| Formula | Space group | Case | Method | Remark | Result |
|---|---|---|---|---|---|
| Ti$_{4}$IrCo | P4/mmm | - | PBEsol+DMFT | - | largest lasting moment of a d shell in the paramagnet 0.252 μB; largest instantaneous moment of a d shell 1.648 μB; mass enhancement of the quasiparticles 1.269 |
| manganese distannide (MnSn$_{2}$) | I4/mcm | - | PBEsol+DMFT | - | largest lasting moment of a d shell in the paramagnet 2.180 μB; largest instantaneous moment of a d shell 2.757 μB |
| PtRhCo$_{8}$ | P4/m | +3% biaxial strain parallel to (001) | PBEsol+DMFT | - | largest lasting moment of a d shell in the paramagnet 1.049 μB; largest instantaneous moment of a d shell 1.721 μB; mass enhancement of the quasiparticles 2.838 |
| Cr2ZrTi2CO4 | Imm2 | - | PBEsol+DMFT | - | largest lasting moment of a d shell in the paramagnet 3.067 μB; largest instantaneous moment of a d shell 3.431 μB |
| TiMnTe4 | C2/m | -1.6% biaxial strain in the (100) plane | PBEsol+DMFT | - | largest lasting moment of a d shell in the paramagnet 3.325 μB; largest instantaneous moment of a d shell 3.521 μB |
| TiCoNiZn | F-43m | - | PBEsol+DMFT | - | largest lasting moment of a d shell in the paramagnet 0.343 μB; largest instantaneous moment of a d shell 1.629 μB; mass enhancement of the quasiparticles 1.463 |
| Pt$_{4}$CoAl$_{5}$ | P4/mmm | - | PBEsol+DMFT | - | largest lasting moment of a d shell in the paramagnet 0.365 μB; largest instantaneous moment of a d shell 1.357 μB; mass enhancement of the quasiparticles 1.316 |
| HfFe$_{4}$Al$_{8}$ | I4/mmm | at a pressure of 7.5 GPa | PBEsol+DMFT | - | largest lasting moment of a d shell in the paramagnet 0.786 μB; largest instantaneous moment of a d shell 1.804 μB; mass enhancement of the quasiparticles 2.228 |
| TiMnPtTl | F-43m | - | PBEsol+DMFT | - | largest lasting moment of a d shell in the paramagnet 3.403 μB; largest instantaneous moment of a d shell 3.554 μB |
| Ti2NiAl3 | R-3m | - | PBEsol+DMFT | - | largest lasting moment of a d shell in the paramagnet 0.391 μB; largest instantaneous moment of a d shell 1.675 μB; mass enhancement of the quasiparticles 1.312 |
| Sc5Ni4Ga | P4/mmm | - | PBEsol+DMFT | - | largest lasting moment of a d shell in the paramagnet 0.066 μB; largest instantaneous moment of a d shell 1.018 μB; mass enhancement of the quasiparticles 1.145 |
| Co$_{4}$Al$_{3}$Si | P4/mmm | at a pressure of 10 GPa | PBEsol+DMFT | - | largest lasting moment of a d shell in the paramagnet 0.230 μB; largest instantaneous moment of a d shell 1.307 μB; mass enhancement of the quasiparticles 1.444 |
| Sc$_{4}$Pd$_{2}$AgIn | R-3m | -1% biaxial strain parallel to (11-20) | PBEsol+DMFT | - | largest lasting moment of a d shell in the paramagnet 0.016 μB; largest instantaneous moment of a d shell 0.755 μB; mass enhancement of the quasiparticles 1.005 |
| YCoF$_{6}$ | R-3 | at the lattice parameters of InCoF$_{6}$ | PBEsol+DMFT | - | largest lasting moment of a d shell in the paramagnet 3.809 μB; largest instantaneous moment of a d shell 3.831 μB |
| Hf$_{3}$Fe | Cmcm | - | PBEsol+DMFT | - | largest lasting moment of a d shell in the paramagnet 0.245 μB; largest instantaneous moment of a d shell 1.737 μB; mass enhancement of the quasiparticles 1.114 |
| CoCuAuNi$_{2}$ | P4mm | - | PBEsol+DMFT | - | largest lasting moment of a d shell in the paramagnet 1.418 μB; largest instantaneous moment of a d shell 1.779 μB; mass enhancement of the quasiparticles 4.159 |
| Fe$_{4}$ZnGa$_{3}$ | R-3m | - | PBEsol+DMFT | - | largest lasting moment of a d shell in the paramagnet 1.412 μB; largest instantaneous moment of a d shell 2.123 μB; mass enhancement of the quasiparticles 2.805 |
| MnRh$_{7}$ | Fm-3m | - | PBEsol+DMFT | - | largest lasting moment of a d shell in the paramagnet 3.403 μB; largest instantaneous moment of a d shell 3.599 μB |
| CaPdCl$_{4}$ | I4/mcm | - | PBEsol+DMFT | - | largest lasting moment of a d shell in the paramagnet 0.022 μB; largest instantaneous moment of a d shell 0.804 μB |
| Fe5Si7 | I4mm | -3% biaxial strain in the (001) plane, other dimensions held | PBEsol+DMFT | - | largest lasting moment of a d shell in the paramagnet 0.310 μB; largest instantaneous moment of a d shell 1.628 μB; mass enhancement of the quasiparticles 1.394 |
| PtNi$_{3}$Al$_{4}$ | Im-3m | - | PBEsol+DMFT | - | largest lasting moment of a d shell in the paramagnet 0.042 μB; largest instantaneous moment of a d shell 0.935 μB; mass enhancement of the quasiparticles 1.139 |
| Mn$_{2}$Ag$_{2}$AsS$_{6}$ | C2/c | - | PBEsol+DMFT | doubtful: the cells may differ in a second way, such as a distortion that only some of them made, so their differences needn't come from the stated change | largest lasting moment of a d shell in the paramagnet 2.448 μB; largest instantaneous moment of a d shell 2.826 μB |
| NbAlCo | P63/mmc | - | PBEsol+DMFT | - | largest lasting moment of a d shell in the paramagnet 0.146 μB; largest instantaneous moment of a d shell 1.727 μB; mass enhancement of the quasiparticles 1.273 |
| CoZn$_{6}$Pd | P4/mmm | - | PBEsol+DMFT | - | largest lasting moment of a d shell in the paramagnet 0.305 μB; largest instantaneous moment of a d shell 1.311 μB; mass enhancement of the quasiparticles 1.315 |